Computed values

Q: What does PET-MAD-S 1.6 (machine-learned potential) give for Ti8N5 (space group P-4m2) (+1.5% biaxial strain in the (100) plane, other dimensions held)?
A: The strain-induced change in total energy is 7.613 meV atom⁻¹ and the mean in-plane normal stress in the tension-positive convention is 6.816 GPa.

Task: estimate the GFN1-xTB (tight binding) result for W₄Se₇Te (space group Pm, no. 6) ((001) biaxial strain, ε = +1.6%).
Answer: strain-induced change in total energy 5.573 meV atom⁻¹ and mean in-plane normal stress in the tension-positive convention 2.866 GPa